Computed values

PBEsol run on SrZnC2O6 [R-3] finished: mean atomic volume = 11.5 Å3/atom